DFT results

r2SCAN run on ordered Mg0.25Zn0.75Se in P-43m, W replacing Zn (W_{Zn}), ordered alloy (remark: this charge state isn't settled) finished: distance from the W atom to its nearest neighbour, Se (charge -1) = 2.55 Å, displacement of the W atom from the lattice site (charge -1) = 0.42 Å